We ran r²SCAN on Sc2Mg6N (P-3m1) and found that its bulk modulus B is 55 GPa.
When Cs2NaAs3O9 (P21/c) is calculated with r²SCAN, the volume per atom is 18 Å3/atom.
When Ba2ZrO3(TeO3) (Cm) is calculated with r²SCAN, the ΔE_f is -2.8 eV per atom.
We ran the Bethe-Salpeter equation (on r²SCAN's bands) on NaP4N7 (C2/c) and found that its Bethe-Salpeter binding energy E_b of the first singlet exciton is 0.586 eV, its splitting between the lowest singlet and the lowest bright exciton is 345 meV, its energy difference ΔE between the first non-dark singlet state and the lowest singlet state is 76 meV and its E(S_1) − E(T_1) is 164.4 meV.
When Na8(NO3)6(O2) (R-3) is calculated with r²SCAN+rVV10, the ΔE_f is -0.9 eV per atom.
When Ba3GaN3 (P63/m) (temperature: 900, bands: hse06, carriers: electrons, doping: 19) is calculated with perturbation theory (r²SCAN), the high-frequency dielectric constant ε_∞ used in the AMSET calculation is 6.8.
We ran the Boltzmann equation for a metal (r²SCAN, scaled by Ziman's formula, with PBEsol's spin-orbit correction) on Zr4Mo3Re3Tc2 (Amm2) and found that its phonon contribution to the resistivity at 77 K from Ziman's formula with the r2SCAN functional and any spin-orbit coupling (SOC) correction is 16.94 micro-ohm cm.
When TcGe (P213) is calculated with r²SCAN, from the Fermi surface, the mean plasma energy ħω_p is 2.91 eV.
When Zn3Ti4Mo3O20 (P2/c) (gap: own, wavelength: 589, thickness: 500) is calculated with r²SCAN with independent particles and r²SCANh's gap, the polarization-dependent absorption edge shift is 0.13 eV, the abs. coeff. (589 nm) is 0.00 per μm, the theoretical maximum solar cell efficiency for a film 500 nm thick is 0.5 %, the electronic contribution to the relative permittivity at the independent-particle level is 5.83 and the Abbe coefficient is 16.1.
When Sc2MgTiB4N2 (R-3m) is calculated with phonons alone in r²SCAN, at 300 K, the r2SCAN electron mean free path at room temperature, including any spin-orbit correction is 13.1 nm and the resistivity due to electron-phonon scattering at room temperature is 20.54 micro-ohm cm.
We ran r²SCAN+rVV10 on the K2Pt3HfS6 (0001) surface (R-3m) and found that its ionization potential (IP) is 3.2 eV.
We ran r²SCAN on Al4SnSb2Se (I-42m) and found that its volume per atom is 28 Å3/atom.
When Cs5CuNi2Al2O10 (P1) is calculated with HSE (remark: the magnetic order is undecided), the net magnetic moment μ is 0.0 μB/atom.
We ran r²SCAN+U on CrHfSbO6 (P21/c) and found that its net magnetic moment μ is 0.0 μB/atom.
We ran DD-r²SCANH with spin-orbit coupling on ordered BeSn0.5Si0.5P2 (P-4m2) and found that its calculated bandgap is 1.4 eV.
We ran r²SCAN on Ti5B4C3 (Cmmm) and found that its elastic shear modulus is 188 GPa and its Young's modulus E is 454 GPa.
We ran r²SCAN on ThCu2P2 (P-3m1) and found that its ΔE_f is -0.9 eV per atom.
We ran r²SCAN on Mn4FeTe5 (R-3m) and found that its largest site-resolved magnetic moment is 4.48 μ_B, its μ_0M_s is 0.19 T and its magnetic energy difference ΔE = E_other − E_FM (lowest-energy other order) is -122 meV per magnetic atom.
We ran HSE on AgNbO3 (R3c) (remark: without LO-TO splitting) and found that its maximum zone-center phonon frequency (no LO-TO splitting) is 919 1/cm.
We ran HSE on HfSnCl6 (R-3) and found that its calculated bandgap is 3.6 eV.
When Cu12Be3Si4 (I-43d) (wavelength: 633, thickness: 10) is calculated with r²SCAN, from the optical spectrum, the free-carrier plasma energy is 3.85 eV.
When K2In2TeS3 (C2/c) is calculated with r²SCAN+rVV10, the volume per atom is 30 Å3/atom.
When Tl3LaIn6Sn6Te18 (R32) is calculated with r²SCAN+rVV10, the bulk modulus B is 19 GPa.
When VF3 (Cmcm) is calculated with r²SCAN, the elastic shear modulus is 38 GPa and the Young's modulus E is 80 GPa.